compound; symmetry; functional; result
Sr3ZrF10; Cmcm; r²SCAN with spin–orbit coupling; bandgap (r2SCAN, SOC included) 6.65 eV
MgCoGe2; Cmcm; DFT (r2SCAN); ρλ figure of merit along the worst transport axis 21.1 ×10⁻¹⁶ Ω m²